Simulation summary

Formula & Space group & Case & Theory & Remark & Electron affinity [eV] \\
\hline
ScGe2SbS5 & P3m1, No. 156 & ultrathin sheet, 1 layer & rev-vdW-DF2 & doubtful & 5.70 \\